Simulation summary

PBEsol+D3(BJ) predicts that the (1 0 0) face of orthorhombic RbAu2PSe4 [I222, orthorhombic] (12.8 Å film) has a conduction band minimum below the vacuum level of 2.93 eV. r2SCAN predicts that the (100) surface of ScNbPt2Sn2 [Pmn21] (4.4 Å film) has a conduction band minimum below the vacuum level of 4.12 eV.